Simulation summary

## ordered CdS₀.₅Se₀.₅ (P3m1, trigonal)
PBE0@PBE results
theoretical smallest direct gap: 2.132 eV